Computed values

| Crystal | Case | Functional | Remark | Result |
|---|---|---|---|---|
| H-doped Σ9 (221)[1-10] symmetric tilt grain boundary in bcc Mo | most stable interstitial site, one solute atom per 0.89 nm² | r2SCAN | this method missed its lab check | segregation energy from an interstitial site in bulk Mo (negative if bound) -0.89 eV |
| O at the Mo/TiN coincidence phase boundary, (110) plane of Mo against the Ti-terminated (111) plane of TiN | one solute atom per 0.98 nm², matched at 14:13 surface cells, rotated by 0.8°, TiN strained by 0.2% and -2.7% | r2SCAN | not checked against measurements; an idealized interface, with no sites tried inside the TiN | segregation energy from an interstitial site in bulk Mo (negative if bound) (most stable site) -3.33 eV |